r2SCAN+rVV10 run on Y3Te2Se2 in C2/m, (31-1) surface finished: surface energy = 0.6 J/m2